formula; symmetry; functional; incompressibility [GPa]; experiment
ZnCrO4; Cmcm, orthorhombic; r2SCAN meta-GGA; 80; -
Cu2HgSnTe4; I-4; r²SCAN+rVV10; 52; -
Cs2InGaTe4; Cc, monoclinic; r²SCAN+rVV10; 20; -
Tl2LaBr5; Pnma; r²SCAN+rVV10; 24; -
Mg2IrTcO6; R3; r2SCAN meta-GGA; 193; -
Cu7S3Cl4; Cm; r2SCAN meta-GGA; 59; -
CsScP2Se6; P312, trigonal; r2SCAN meta-GGA; 18; -
Cs2RbBiTe3; Pnma, orthorhombic; r²SCAN+rVV10; 12; -
TiV5C6; C2/m, monoclinic; r2SCAN meta-GGA; 311; -
V2O5; Pnma, orthorhombic; r²SCAN+D4; 48; V2O5 (Pmmn): bulk modulus = 50 GPa
Dy6ReO12; P2_1/c, monoclinic; r2SCAN meta-GGA; 152; -
ZnGeN2; P-4m2, tetragonal; r2SCAN meta-GGA; 190; -